Simulation summary

crystal, symmetry, method, valence-band separation E_v1 − E_v2 [eV]
tetragonal SrMgSi2P4, I-4, DFT (r2SCAN), 0.34
SrGa2TiO6, C2/c, DFT (r2SCAN), 0.00
orthorhombic holmium cobaltite, -, r²SCAN+U, 0.00
orthorhombic KNa2IrN2, Pnnm, DFT (r2SCAN), 0.00
monoclinic Cs6Au2Br3Cl, C2/m, r²SCAN+rVV10, 0.00
AgInTe2, Pna21, r²SCAN+rVV10, 0.01
SrZn2As2, I4/mmm, DFT (r2SCAN), 0.30
tetragonal CsRbGeCl4, I4mm, r²SCAN+rVV10, 2.31
Sc(SeO3)(OH), P-1, DFT (r2SCAN), 0.02
hexagonal TlGe3TaO9, P-6c2, DFT (r2SCAN), 0.00
monoclinic Cs3Pr2SmTe6, C2/m, r²SCAN+rVV10, 0.00
triclinic C22H22N6O4, P-1, r²SCAN+rVV10, 0.87
monoclinic C10H12N4O, P2/c, r²SCAN+rVV10, 0.25
triclinic C10H5FO3, P-1, r²SCAN+rVV10, 0.08
hexagonal ordered HfI1.5Br1.5, P-62m, r²SCAN+rVV10, 2.97
triclinic C17H10ClN3O2, P-1, r²SCAN+rVV10, 0.02
monoclinic lanthanum sesquichloride, C2/m, r²SCAN+rVV10, 0.36
cubic RbAg3Cd4F12, Im-3, DFT (r2SCAN), 0.00
rhombohedral FrPt2Se3, R-3m, r²SCAN+rVV10, 0.03
C5H10N2O7P2, P-1, r²SCAN+rVV10, 0.07
C15H14N2O6, P-1, r²SCAN+rVV10, 0.05
orthorhombic yttrium borate, Cmcm, DFT (r2SCAN), 0.15
triclinic C7H13InO2, P-1, r²SCAN+rVV10, 0.15
rhombohedral HgScCl3, R-3, r²SCAN+rVV10, 2.04